{"compound": "amorphous In2O3", "system": "In atom (with a share of the trapped electrons; neighbours O at 2.16, 2.18, 2.19, 2.25 and 2.53 Å; nearest metal In at 2.85 Å; 3.92 Å from the defect) at interstitial H (charge -1; as a hydroxyl; nearest metals In at 2.6 Å, In at 2.7 Å, In at 2.8 Å, In at 3.5 Å and In at 3.6 Å)", "method": "LAK ΔSCF on r2SCAN geometries", "remark": "not checked against measurements; a learned potential made the glass; the structure isn't a minimum in HSE06; it may ionize in a larger cell; metals trap two of the electrons, and in HSE06 such forms are almost never as stable as charge +1; includes a lasting rearrangement of the glass; without the cell's charged background, about 0.2 eV higher per unit of positive charge", "core-electron binding energy shift ΔCEBE of In 3d from the In mean in the defect-free film [eV]": -0.12}
{"compound": "monoclinic-phase HfO₂(010) capacitor with Mo(110) electrodes and 5.6 excess O atoms per nm²", "system": "O atom (bonded to 1 Hf at 1.97 Å and 2 Mo at 2.03 to 2.09 Å; 3.4 Å from the defect's centre; 1.3 Å outside the electrode's outer plane) at Y on Hf's site (3.0 Å into the monoclinic HfO2(010) from the electrode's outer plane) in a stack", "method": "PBEsol ΔSCF on r2SCAN geometries", "remark": "atoms' shifts narrowly missed their lab check; one small model of the interface; atoms move off their sites; the shift's zero is unsure by a few tenths of an eV", "O 1s BE shift (zero at the mean line of defect-free monoclinic HfO₂(010), 3–5.5 Å from the metal) [eV]": -0.11, "initial-state term of ΔEB(O 1s) relative to the mean EB at 3–5.5 Å from the metal in defect-free monoclinic HfO₂(010) [eV]": 0.59, "final-state part of the O 1s CLS vs. the mean line in pristine m-HfO₂(010) at 3–5.5 Å from the metal [eV]": -0.70}